First-principles data

Compound	Symmetry	Case	Functional	Remark	Mean electron effective mass [electron masses]
RbTlSn₂Cl₆	R3, rhombohedral	-	hybrid DFT (HSE06)	-	0.80
BiSc₃Se₆	Pm, monoclinic	-	HSE06+D3(BJ)	-	0.69
Na₄GaBr₅	I4/m, tetragonal	-	DFT (PBEsol)	-	0.42
Fr₄ClBr₃	Pm3̄m, cubic	-	DFT (r2SCAN)	-	0.35
RbPbIrH6	P3m1	-	PBEsol+SOC	-	1.29
AuAsCO	P2₁/m, monoclinic	-	TM	-	0.69
Rb2Cu2OSe	Amm2	-	DFT (PBEsol)	-	0.45
Ba₂AlGa₃Te₈	P4̄2m, tetragonal	-	HISS	-	0.27
Cs₂MgCdAs₂	P4̄m2, tetragonal	-	BEEF-vdW	-	0.12
AcCuTeO6	P312	-	AM05	doubtful: the gap is so narrow that the bands may be inverted	1.21
BeZnS₂	I4̄2d, tetragonal	-	hybrid DFT (HSE06)	-	0.38
Ca₃SSe₂	P3̄m1, trigonal	-	WC	-	0.40
InAlB₂P₄	Pmm2, orthorhombic	-	DFT (r2SCAN)	doubtful	0.49
NaLi₂P	R3m, rhombohedral	-	DFT (LDA)	-	0.17
Al₃BN₂P₂	Cm, monoclinic	-	rSCAN	-	0.53
LiSrAs	P6₃/mmc, hexagonal	-	DFT (LDA)	-	0.40
Hg₃Cd₅S₅Se₃	P3m1, trigonal	-	DFT (r2SCAN)	doubtful: the gap is so narrow that the bands may be inverted	0.05
SnGe₃S₈	C2/m, monoclinic	-	rVV10	doubtful	0.41
Pb₄CdS₅	R3̄m, rhombohedral	-	DFT (LDA)	doubtful: the gap is so narrow that the bands may be inverted	0.13
KGaSe2	C2/c	-	DFT (r2SCAN)	doubtful	0.97
K4CdAs2	R-3m	at 4 GPa	LAK	-	0.28
CsIrO₂	P3̄m1, trigonal	-	hybrid DFT (HSE06)	-	0.46
BeCd₂O₃	Imm2, orthorhombic	-	DFT (PBEsol)	-	0.14
Li2Ga2Se3S	C2	-	WC	-	0.25